{"compound": "CdHgSSe", "space_group": "P3m1, trigonal", "method": "PBE+D3(BJ)", "remark": "doubtful: it includes the strain energy of another functional's geometry", "formation energy [eV per atom]": -0.36}
{"compound": "In3NP2", "space_group": "P3m1, trigonal", "method": "PBE", "remark": "doubtful: it includes the strain energy of another functional's geometry", "formation energy [eV per atom]": 0.02}